First-principles data

Crystal	Theory	Remark	Calculated pressure [GPa]
SiN:H glass (65 at.% Si, 25 at.% N and 10 at.% H, 2.243 g/cm3)	r2SCAN+rVV10	a learned potential made the glass	-3.1
SiC:H glass (59 at.% Si, 12 at.% C and 29 at.% H, 2.250 g/cm3)	r2SCAN+rVV10	a learned potential made the glass; the alloy has partly unmixed	4.7
amorphous Si66N26C8 at 2.588 g/cm³	r2SCAN+rVV10	a learned potential made the glass	-2.8
SiCO glass (atomic ratio Si:C:O = 87:6:7, 2.470 g/cm3)	r2SCAN+rVV10	a learned potential made the glass	2.0
SiBN:H glass (20 at.% Si, 29 at.% B, 21 at.% N and 30 at.% H, 1.978 g/cm3)	r2SCAN+rVV10	a learned potential made the glass	1.3
amorphous H50Si30N20 at 1.970 g/cm³	r2SCAN+rVV10	a learned potential made the glass	4.0
SiC<sub>2.571</sub> glass (2.176 g/cm3)	r2SCAN+rVV10	a learned potential made the glass	-2.3
SiC:H glass (14 at.% Si, 58 at.% C and 28 at.% H, 1.901 g/cm3)	r2SCAN+rVV10	a learned potential made the glass	-0.4
SiCN:H glass (51 at.% Si, 28 at.% C, 15 at.% N and 6 at.% H, 2.191 g/cm3)	r2SCAN+rVV10	a learned potential made the glass	-7.0
BC:H glass (25 at.% B, 61 at.% C and 14 at.% H, 2.478 g/cm3)	r2SCAN+rVV10	a learned potential made the glass	7.4
BC:H glass (5 at.% B, 80 at.% C and 15 at.% H, 1.950 g/cm3)	r2SCAN+rVV10	a learned potential made the glass	0.7
amorphous Si50N34H16 at 2.310 g/cm³	r2SCAN+rVV10	a learned potential made the glass	-1.6
C:H glass (50 at.% C and 50 at.% H, 1.738 g/cm3)	r2SCAN+rVV10	a learned potential made the glass	8.2
SiC<sub>0.667</sub> glass (2.644 g/cm3)	r2SCAN+rVV10	a learned potential made the glass	-6.7
SiB:H glass (39 at.% Si, 45 at.% B and 16 at.% H, 1.946 g/cm3)	r2SCAN+rVV10	a learned potential made the glass	-1.7
SiN<sub>1.222</sub> glass (3.016 g/cm3)	r2SCAN+rVV10	a learned potential made the glass	-2.8
amorphous Si62H38 at 1.868 g/cm³	r2SCAN+rVV10	a learned potential made the glass	1.2
SiBC:H glass (8 at.% Si, 23 at.% B, 43 at.% C and 26 at.% H, 2.093 g/cm3)	r2SCAN+rVV10	a learned potential made the glass	2.8
SiC:H glass (38 at.% Si, 38 at.% C and 24 at.% H, 1.773 g/cm3)	r2SCAN+rVV10	a learned potential made the glass	-2.8
SiN<sub>0.316</sub> glass (2.463 g/cm3)	r2SCAN+rVV10	a learned potential made the glass	-1.0
BN glass (atomic ratio B:N = 68:32, 3.021 g/cm3)	r2SCAN+rVV10	a learned potential made the glass	9.7
C:H glass (81 at.% C and 19 at.% H, 3.125 g/cm3)	r2SCAN+rVV10	a learned potential made the glass; the glass is under strong stress	36.6
SiC<sub>1.929</sub>N<sub>0.643</sub> glass (2.683 g/cm3)	r2SCAN+rVV10	a learned potential made the glass; the alloy has partly unmixed	-4.0
amorphous B58Si36C6 at 2.074 g/cm³	r2SCAN+rVV10	a learned potential made the glass	-6.1